Calculations on one impact of a neutral 50 eV Ar atom on Si0.5Ge0.5(100)-(2×1), with one Cl on each dimer atom (incident along the normal, aimed at a point 0.1 Å from the middle of the widest gap between the top atoms, on a line that passes 1.85 Å from Ge 1.2 Å below the top and 0.23 Å from Ge 2.5 Å below the top, slab at 0 K, at the moment of the greatest force on the projectile) with PBEsol on r²SCAN geometries (remark: not checked against measurements; one trajectory, not a mean) yield a potential energy (relative to the slab at rest and the projectile far away) of 32.83 eV.